First-principles data

MACE-MPA-0 (machine-learned potential) run on Al3NPAs (space group P3m1) finished: isotropic shear modulus μ (Hill approximation) = 33.65 GPa, Young's modulus E in the Hill approximation = 90.40 GPa, c11 = 127.5 GPa, c12 = 68.97 GPa, c13 = 69.19 GPa, c33 = 219.8 GPa